| Crystal | Case | Method | Remark | Result |
|---|---|---|---|---|
| unmodified rhodium (111) | ordered monolayer of the phosphonic acid C2H7O3P (R-PO(OH)2 → RPO3H* + ½ H2, R = ethyl) | optB88-vdW on rev-vdW-DF2 geometries | this kind of calculation missed its lab check | packing density with the lowest energy per molecule among 3.22, 4.02 and 4.6 4.02 molecules/nm² |
| bare (100) surface of MgO | ordered monolayer of the carboxylic acid C11H5F17O2 (R-COOH → RCOO* + H*, R = 1H,1H,2H,2H-perfluorodecyl, H* on a surface anion) | rev-vdW-DF2 | this kind of calculation missed its lab check | packing density with the lowest energy per molecule among 2.84, 3.25 and 3.79 3.25 molecules/nm² |
| bare (100) surface of TiN | ordered monolayer of the phosphonic acid C6H6F9O3P (R-PO(OH)2 → RPO3H* + ½ H2, R = 1H,1H,2H,2H-perfluorohexyl) | r2SCAN+rVV10 on rev-vdW-DF2 geometries | this kind of calculation missed its lab check | packing density with the lowest energy per molecule among 2.8, 3.2 and 3.74 3.74 molecules/nm² |
| bare α-Al2O3(0001) | ordered monolayer of the phosphonic acid C6H2F5O3P (R-PO(OH)2 → RPO3H* + H*, R = pentafluorophenyl, H* on a surface anion) | rev-vdW-DF2 | this kind of calculation missed its lab check; at one density or more, protons moved, so the layer isn't quite the equation's product; at one density or more, includes a rearrangement of the surface | packing density with the lowest energy per molecule among 2.04, 2.56 and 3.41 2.56 molecules/nm² |